At the r2SCAN level, Cr$_3$Mo$_3$Si$_2$ [#155] ([0001] axis strained uniaxially by +1.5%) shows a theoretical E$_g$ of 0.00 eV.
According to PBE+D4, ordered AlSe$_{0.5}$S$_{0.5}$ [#186] has an average volume per atom of 22.9 Å^3/atom.